DFT results

formula  symmetry  system  expt.  method  remark  result
α-PbO  -  +1.5% (110) biaxial strain  unstrained PbO (litharge, P4/nmm): density 9.36 g/cm³; unstrained PbO (tetragonal, P4/nmm): a = 3.976, c = 5.025 Å  r2SCAN+rVV10  -  lattice constant a 4.003 Å; lattice constant c 5.086 Å; density 9.097 g/cm³; mean distance to the nearest neighbour 2.322 Å; shortest distance from O to its first shell of neighbours 2.322 Å; longest distance from O to its first shell of neighbours 2.322 Å
Rb2TeBr4I2  #87  -  -  PET-OMat-S (machine-learned potential)  -  shear modulus (Hill average) 3.42 GPa; Young's modulus (Hill average) 8.74 GPa; elastic constant C11 10.95 GPa; elastic constant C12 2.74 GPa; elastic constant C13 4.90 GPa; elastic constant C33 13.05 GPa
AlGa5P2As4  #146  +1.2% strain applied along the [1-100] axis  -  HSE  -  lowest optical phonon at the zone centre (negative if imaginary) 68.57 cm⁻¹
In2AlCo4Ge  #47  +3% (001) biaxial strain  -  r2SCAN+rVV10  -  net magnetic moment 0.37 μB/atom
MgKCsSe2  #119  -  -  GGA-PBEsol  -  mean electron effective mass 0.23 m_e
Ni8PtPd  #83  -  -  PET-OMat-S (machine-learned potential)  -  bulk modulus 197 GPa
TaCoO3  #148  at the lattice parameters of CoVO3  -  r²SCAN  without LO-TO splitting  highest zone-center phonon frequency 699 cm-1
SnGaAu  #216  -  -  GGA-PBEsol  -  formation energy -0.18 eV/atom
BaZn2GaGe  I-4m2  -  -  PET-MAD-S 1.6 (machine-learned potential)  -  elastic constant C44 0.83 GPa; Poisson's ratio (Hill average) 0.419; longitudinal speed of sound in a polycrystal 3.220 km/s; transverse speed of sound in a polycrystal 1.201 km/s; elastic Debye temperature 145.2 K
Ga2MgSe4  #111  -  -  HISS  -  bulk modulus 45 GPa
Al5GaN5As  #8  -  -  PET-OMAD-S (machine-learned potential)  without LO-TO splitting  highest zone-center phonon frequency 712 cm-1
ScCu5  P6/mmm  -  -  r2SCAN+rVV10  -  density of states within about 0.2 eV of the Fermi level 0.550 states/eV per atom
V2RbCsN4  #216  uniaxial strain ∥ [110]: +2%, transverse dimensions constant  -  r²SCAN  -  lowest optical phonon at the zone centre (negative if imaginary) 68.09 cm⁻¹
WScO4  #65  -  -  MACE-MPA-0 (machine-learned potential)  doubtful: it relaxed to a cell whose proportions differ from the given one's by over 8%  volume 12.3 Å³/atom
MgSrNF  R3m  -  -  GGA-PBEsol  doubtful  hole mass (harmonic mean over directions) 1.096 m_e
Au2RbK2CsP2  #6  -1% (001) biaxial strain  -  HSE  -  computed smallest direct gap 1.480 eV; energy relative to the unstrained cell 0.391 meV/atom; mean in-plane stress, positive in tension -0.196 GPa
Sn3Ge2Si3  Cm  -  -  optB88-vdW  doubtful: it includes the strain energy of another functional's geometry  energy of mixing from Ge5Si3 and Sn5Si3 in the Cm structure 24.78 meV/atom
ZrBaAsPO8  #8  -  -  r²SCAN  -  highest zone-centre vibration of the computed cell 1146 cm⁻¹
Mo2Si3C5  #160  -  -  SevenNet-l3i5 (machine-learned potential)  -  volume 11.4 Å³/atom
PbNbO3  Pm-3m  on the lattice of BaNbO3  -  GGA-PBEsol  -  mean distance to the nearest neighbour 2.205 Å; mean distance from the Pb site to its 12 nearest neighbours 2.880 Å
AuCaH3  #160  -  -  HSE  -  volume 12.9 Å³/atom
Sc2PN  P4/mmm  at 3 GPa  -  GGA-PBEsol  -  density of states within about 0.2 eV of the Fermi level 0.080 states/eV per atom
IrHfLiGe  #216  shear strain of +1.5% between the [001] and [110] directions  -  r²SCAN  -  mean distance to the nearest neighbour 2.669 Å; shortest distance from Ir to its first shell of neighbours 2.671 Å; longest distance from Ir to its first shell of neighbours 2.716 Å
TiMg2O4  #55  -  -  r2SCAN-L  -  computed smallest direct gap 2.667 eV